Simulation summary

r2SCAN predicts that the Σ17 (530)[001] symmetric tilt boundary in bcc molybdenum containing zinc impurities (sitting substitutionally on Mo positions, solute excess counted as 3.46 solute atoms per nm²) has a shortest Zn–Mo interatomic distance of 2.49 Å, a Bader-analysis charge state of the zinc solute (negative = electrons gained) of -0.38 e and a segregation-induced normal expansion of the grain boundary, relative to the undecorated boundary of -0.10 Å.